DFT results

Crystal	Symmetry	System	Theory	Density of states N(E) averaged over approximately E_F ± 0.4 eV [states/eV per atom]	Spin polarization around the Fermi energy [%]	Total spin magnetic moment of the cell [Bohr magnetons]	Largest atomic spin magnetic moment [Bohr magnetons]
NpAl2	Fd-3m	Sr substituting for Np, 25% Sr	r2SCAN	0.644	31.55	13.32	4.053